* Y3O4F (C2/c): r²SCAN volume 15 Å³ per atom
* NaBaMgGeN3 (C2/m): Meep, on r2SCAN with the gap of HSE06 wire-grid extinction ratio at 193 nm 36.7 dB, wire-grid transmittance at 193 nm 24 %
* beta-pyrochlore CsW2O6: r²SCAN energy of formation -2.4 eV per atom
* Ag2SnCl6 (P-31m): r2SCAN+rVV10 density 4.27 g/cm³, energy above competing phases 23 meV/atom, cohesive energy 2.92 eV/atom
* La2Cu2O5 (Pbam): r2SCAN+U energy of formation -2.5 eV per atom
* NbSi2P4 (R3m): r2SCAN+D4 density 3.36 g/cm³, states at Fermi level 0.317 per eV per atom
* InSbTe4 (C2/m): r2SCAN+rVV10 density 6.65 g/cm³, energy above competing phases 89 meV/atom, cohesive energy 2.72 eV/atom, states at Fermi level 0.45 per eV per atom
* Si2C5 (Pna2_1): PBEsol energy of formation 1.1 eV per atom
* Cd2SbAs (Pca21): r2SCAN+rVV10 lattice thermal conductivity in its best direction at 300 K by the Boltzmann equation in r2SCAN 1.19 W/(m K)
* SrPt2S3 (P4_12_12): r²SCAN calculated band gap 1.5 eV
* NaMgPO4 (P63): PBEsol least principal strain coefficient in a field along the polar axis -2.8 pC/N, largest coupling of a shear thickness vibration 3.7 %, largest transverse coefficient e31,f of a clamped film 0.30 C/m², largest harvesting figure e31,f²/ε 1.5 GPa
* PbBi4Sb4Se (I4): r2SCAN+rVV10 width of the hyperbolic range of photon energy 0.11 eV, chroma C* 0.0, lightness L* 92, redness a* 0.00, yellowness b* 0.0, share of sunlight that a flat surface absorbs 23 %